Simulation summary

Cu2NiAlTe4 [#121]
functional: BEEF-vdW
formation energy per atom: -0.17 eV/atom

K2CaBr4 [#12], (100)-oriented surface, 18.3 Å thick film
functional: DFT-LDA
IP: 6.11 eV

ZrVSe4 [#4], (100)-oriented surface, 11.1 Å thick film
functional: r²SCAN
remark: doubtful: the cells may differ in a second way, such as a distortion that only some of them made, so their differences needn't come from the stated change
electronic DOS in a window of about ±0.2 eV centered on the Fermi energy: 0.416 states/eV per atom
spin polarisation in the vicinity of the Fermi level: 61.94 %
largest atomic spin magnetic moment: 1.398 μB

β-trigermanium tetranitride [#176], Li substituting for Ge (LiGe), substituted fraction x = 1/18
functional: r²SCAN
remark: doubtful
ΔE_sub: 4.54 eV

dialuminum trisulfide [#12], (100)-oriented surface, 22.3 Å thick film
functional: HSE12
calculated E_gap: 2.98 eV
experimental value: bulk Al2S3 (P61): band gap 4.1 eV

Ca2Zn3Ge [#26]
functional: GGA-PBEsol
formation energy per atom: -0.42 eV/atom

Pt6Cu8SnPb [#2]
functional: HSE
calculated E_gap: 0.00 eV

V4GaGe [#123]
functional: PET-OMat-S (machine-learned potential)
Hill-averaged shear modulus G_H: 78.57 GPa
E_VRH: 203.4 GPa
second-order elastic constant C11: 236.6 GPa
second-order elastic constant C12: 143.6 GPa
second-order elastic constant C13: 111.1 GPa
second-order elastic constant C33: 277.5 GPa

CoPtNi2 [I4/mmm]
functional: optB88-vdW
net magnetic moment μ: 0.84 μ_B/atom

MnCo8 [#139], (001)-oriented surface, 3.5 Å thick film
functional: r²SCAN
surface formation energy: 2.34 J/m²

Mo3Co3Al2 [R32]
functional: BEEF-vdW
electronic DOS in a window of about ±0.4 eV centered on the Fermi energy: 0.915 states/eV per atom

Ba6PtS5 [#12], (010)-oriented surface, 20.1 Å thick film
functional: SCAN+rVV10
IP: 4.11 eV